First-principles data

Calculations on the Sᵢ⁰ defect in SSb₆Se₄Te₄ in Cm, monoclinic (vs. pure elements, 30 atoms/cell) with r2SCAN+D3(BJ) yield a ΔEf of 0.97 eV.
With PBEsol, we obtain for Cs2AgBiBr6 in Fm-3m a lattice parameter a of 11.19 Å, a crystallographic density Dx of 5.038 g/cm^3, a mean NN distance of 3.002 Å and an average distance between Br and its 2 nearest neighbours of 2.797 Å. In experiments on Cs2AgBiBr6 (Fm-3m), a = 11.271 Å (double perovskite).
Calculations on the (11-20) surface of AlB2P3 in P3m1 (8.5 Å film) with RPBE yield a calculated band gap of 0.51 eV.
With PBE, we obtain for BaO₁₀Pb₃S₂ in Cm, monoclinic a cell volume per atom of 17.3 Å³ per atom.
Calculations on ordered Na₀.₅Li₀.₅TaO₃ in R32, rhombohedral with r²SCAN yield a crystallographic density Dx of 7.183 g/cm^3, a mean NN distance of 2.020 Å, an average distance between Li and its 3 nearest neighbours of 2.096 Å and an average distance between Na and its 3 nearest neighbours of 2.252 Å.
With RPBE, we obtain for zinc blende iron mononitride an electronic density of states near the Fermi level (within about 0.2 eV) of 0.590 states/eV per atom and a mean Fermi velocity ⟨vF⟩ of 4.000 10⁵ m/s.
With HSE06@PBE, we obtain for the (100) surface of ordered Ge₀.₅Si₀.₅O₂ in Cmmm, orthorhombic (12.1 Å slab) an ionization potential of 9.45 eV.
With PBEsol, we obtain for Lu substituting for Sr in fluorite-type SrCl2 in Fm-3m (1 in 16) (remark: doubtful: the moment doesn't fit the electron count, so bands are partly filled on this k-mesh) a total magnetic moment per cell of 0.752 Bohr magnetons and a max. atomic spin moment ms of 0.288 Bohr magnetons.
Calculations on the (111) surface of fluorite CdF2 in Fm-3m (15.9 Å film) with revPBE+D3(BJ) yield an E_vac − E_CBM of 5.00 eV. Experimentally, CdF2 (fluorite, Fm-3m) has an electron affinity of 4 eV (single crystal, photoemission yield).
With HSE06, we obtain for N substituting for O (site 1 of 8) in HfTi3O8 in Cm (1 in 24) a calculated HOMO-LUMO energy gap ΔEHL of 2.117 eV, a total magnetic moment per cell of 1 Bohr magnetons and a max. atomic spin moment ms of 0.564 Bohr magnetons.
With PBE, we obtain for the Sn_Sb defect in potassium tetraselenoantimonate in R3c, rhombohedral (1 of 4 replaced) a lattice parameter a of 11.80 Å, a lattice constant c of 13.49 Å, an average bond length at the dopant site (4 nearest neighbors) of 2.565 Å and a lattice volume change on a per-atom basis of -0.141 %.
With PBE, we obtain for Ga4AsP3 in P-43m a bulk modulus B0 of 72 GPa.
Calculations on a neutral S-on-In antisite in InGa3Se2S2 in P3m1 (32-atom cell) with vdW-DF2 yield a calculated largest energy gap near the Fermi level of 0.443 eV and a calculated HOMO-LUMO energy gap ΔEHL of 0.327 eV.
Calculations on the (111) surface of antifluorite lithium selenide (6.9 Å slab) with PBEsol yield a specific surface energy of 0.33 J m-2.
Calculations on Ag₂AsPbSr₂ in P6̄m2, hexagonal with PBE yield an electronic density of states near the Fermi level (within about 0.2 eV) of 0.421 states/eV per atom.
Calculations on a (0001)-oriented film of In₃Ni₂ (roughly 10 Å in thickness, outermost In sites occupied by Ga) with PBEsol yield a workfunction of 4.61 eV.